Task: estimate the PET-OMAD-S (machine-learned potential) result for Bi₂GaTl [P4/mmm].
Answer: bulk modulus 45 GPa

Q: What does GGA-PBE give for MgRuV₄ [I4/mcm]?
A: The lattice constant a is 5.958 Å and the lattice constant c is 10.93 Å.